{"formula": "Cr3NiGe4", "sg": "R3", "xc": "r2SCAN meta-GGA", "bulk elastic modulus [GPa]": 89}
{"formula": "CaBi(AsO4)Cl2", "sg": "P-1", "xc": "r²SCAN+rVV10", "bulk elastic modulus [GPa]": 31}